Within GGA-PBEsol, cubic PtTe2 (space group Pa-3) is found to have a bulk modulus of 107 GPa.